DFT results

Q: What does optB88-vdW give for the (101) surface plane of FeIr<sub>3</sub>Ga<sub>2</sub> (space group P4/mmm, No. 123) (5.7 Å film) (remark: doubtful: it includes the strain energy of another functional's geometry)?
A: The surface energy γ is 2.27 J/m^2.

Task: estimate the SG4 result for the (10-10) surface plane of ZrCu<sub>2</sub>Ga (space group P6<sub>3</sub>/mmc, No. 194) (3.6 Å film) (remark: doubtful: it includes the strain energy of another functional's geometry).
Answer: surface energy γ 2.29 J/m^2

Q: What does r2SCAN give for the (11-20) surface plane of Ta<sub>3</sub>NbC<sub>2</sub>N<sub>2</sub> (space group P-6m2, No. 187) (4.5 Å film)?
A: The surface energy γ is 3.04 J/m^2.

Task: estimate the HSE06 result for the (001) surface plane of Cu<sub>2</sub>HfS<sub>2</sub>Se (space group C2/m, No. 12) (6.6 Å film).
Answer: surface energy γ 0.33 J/m^2

Task: estimate the LDA result for the (010) surface plane of CdZn<sub>3</sub>S<sub>2</sub>Se<sub>2</sub> (space group Cm, No. 8) (5.9 Å film) (remark: doubtful: it includes the strain energy of another functional's geometry).
Answer: surface energy γ 0.65 J/m^2

Task: estimate the r2SCAN result for the (010) surface plane of Sr<sub>2</sub>ZnNAs (space group P2<sub>1</sub>/m, No. 11) (8.0 Å film).
Answer: surface energy γ 1.03 J/m^2

Task: estimate the PBEsol result for the (010) surface plane of PtAg (space group Pmmn, No. 59) (4.7 Å film).
Answer: surface energy γ 1.40 J/m^2

Task: estimate the PBEsol result for the (001) surface plane of V<sub>2</sub>Rh<sub>3</sub> (space group Immm, No. 71) (13.7 Å film).
Answer: surface energy γ 2.46 J/m^2

Q: What does MS-PBEl give for the (10-10) surface plane of Y<sub>3</sub>RuGa<sub>3</sub>Ge<sub>2</sub> (space group P-62m, No. 189) (6.0 Å film) (remark: doubtful: it includes the strain energy of another functional's geometry)?
A: The surface energy γ is 1.23 J/m^2.

Q: What does SevenNet-0 (machine-learned potential) give for the (100) surface plane of Ba<sub>2</sub>IrO<sub>4</sub> (space group I4/mmm, No. 139) (10.0 Å film)?
A: The surface energy γ is 0.68 J/m^2.

Task: estimate the r2SCAN result for the (010) surface plane of Rb<sub>2</sub>CdO<sub>2</sub> (space group Pbcn, No. 60) (9.5 Å film).
Answer: surface energy γ 0.58 J/m^2

Task: estimate the PBEsol result for the (10-11) surface plane of CoCu (space group R-3m, No. 166) (8.5 Å film).
Answer: surface energy γ 2.33 J/m^2

Task: estimate the PET-OMat-S (machine-learned potential) result for the (0001) surface plane of VSn<sub>2</sub> (space group P6<sub>4</sub>22, No. 181) (4.9 Å film).
Answer: surface energy γ 0.72 J/m^2

Task: estimate the PBEsol+SOC result for the (001) surface plane of UWC<sub>2</sub> (space group Pnma, No. 62) (11.0 Å film) (remark: doubtful: it includes the strain energy of another functional's geometry).
Answer: surface energy γ 3.38 J/m^2

Q: What does HISS+SOC give for the (110) surface plane of IrPtSi (space group F-43m, No. 216) (6.0 Å film) (remark: doubtful: it includes the strain energy of another functional's geometry)?
A: The surface energy γ is 2.40 J/m^2.

Q: What does r2SCAN give for the (010) surface plane of Ga<sub>2</sub>Al<sub>2</sub>AsSb<sub>3</sub> (space group Cm, No. 8) (4.3 Å film)?
A: The surface energy γ is 0.51 J/m^2.

Q: What does r2SCAN give for the (11-20) surface of anti-CdCl2-type Cs2O (space group R-3m) (12.4 Å film)?
A: The surface energy γ is 0.23 J/m^2.

Q: What does HSE06 give for the (10-10) surface plane of La<sub>6</sub>InSn<sub>2</sub> (space group P-62m, No. 189) (7.5 Å film) (remark: doubtful: it includes the strain energy of another functional's geometry)?
A: The surface energy γ is 0.90 J/m^2.

Task: estimate the HSE06 result for the (11-20) surface plane of PtNi<sub>2</sub>Cu<sub>3</sub> (space group P3m1, No. 156) (3.9 Å film) (remark: doubtful: it includes the strain energy of another functional's geometry).
Answer: surface energy γ 1.60 J/m^2

Q: What does WC give for the (10-10) surface plane of Sc<sub>3</sub>Pd<sub>2</sub>Al<sub>3</sub>Si (space group P-62m, No. 189) (12.2 Å film) (remark: doubtful: it includes the strain energy of another functional's geometry)?
A: The surface energy γ is 1.74 J/m^2.

Q: What does PET-OMat-S (machine-learned potential) give for the (010) surface of W2Mo2Co (space group Cm) (7.8 Å film)?
A: The surface energy γ is 3.01 J/m^2.

Q: What does LDA give for the (010) surface plane of CdHg<sub>2</sub>Se<sub>3</sub> (space group Cc, No. 9) (6.5 Å film) (remark: doubtful: it includes the strain energy of another functional's geometry)?
A: The surface energy γ is 0.46 J/m^2.

Q: What does SevenNet-0 (machine-learned potential) give for the (10-11) surface plane of calcium stannate (space group R-3, No. 148) (13.6 Å film)?
A: The surface energy γ is 1.22 J/m^2.

Task: estimate the MACE-MPA-0 (machine-learned potential) result for the (001) surface plane of ScGa<sub>2</sub>AlO<sub>6</sub> (space group C2/c, No. 15) (10.3 Å film).
Answer: surface energy γ 1.25 J/m^2